| compound | space group | system | theory | work function [eV] |
|---|---|---|---|---|
| Cu₄OSe(110) surface | P4̄3m | 9.9 Å film | GGA-PBE | 5.06 |